| formula | symmetry | functional | remark | heat of formation [eV atom⁻¹] |
|---|---|---|---|---|
| HfNbSi2 | Immm | PBEsol | - | -0.5 |
| LaTeVO6 | No. 9 | PBE+U | - | -2.6 |
| Ni5Cu3Al4 | No. 156 | PBE | doubtful: it includes the strain energy of another functional's geometry | -0.4 |
| Sc4Ir2InAl | No. 47 | PET-OMat-S (machine-learned potential) | - | -0.7 |